[r²SCAN] Rb2B12H12 in Fm-3: centre of the most intense infrared absorption band = 2560 cm^-1, intensity of the strongest infrared line = 3908 km/mol, IR intensity summed over all modes = 4528 km/mol, max. polar LO freq. = 2576 cm^-1
[r2SCAN+U] Fe2F5·2H2O in C2/c: vibrational free energy F_vib at T = 50 K = 134 meV atom⁻¹, vibrational free energy F_vib at T = 100 K = 132 meV atom⁻¹, vibrational free energy F_vib at T = 200 K = 123 meV atom⁻¹, vibrational free energy F_vib at T = 298 K = 106 meV atom⁻¹, vibrational free energy F_vib at T = 600 K = 24 meV atom⁻¹, vibrational free energy F_vib at T = 1000 K = -134 meV atom⁻¹